HSE06 gives ordered Ge₀.₇₅Si₀.₂₅ (Cmcm, no. 63) a theoretical widest gap near the Fermi level of 0.826 eV and a theoretical gap between filled and empty levels of 0.826 eV. r2SCAN+D3(BJ) gives a neutral Zr vacancy (next to 1 C and 5 N) in Zr5NbCN5 (P4/mmm) (48-atom cell, from the pure elements) a formation energy of 4.3 eV.